Simulation summary

With HSE06, we obtain for C on Ga's site with added H near the interface of Al2O3 on GaN(0001) (in the GaN, 3.3 Å away from interface 1 with Al₂O₃, gallium face (0001)) (remark: one site in one model; the passivant doesn't stay bonded at the defect; not checked against measurements) a binding energy of H (positive for bound) referenced to the H interstitial 5.1 Å deep in GaN, E_F at midgap of GaN of 1.80 eV.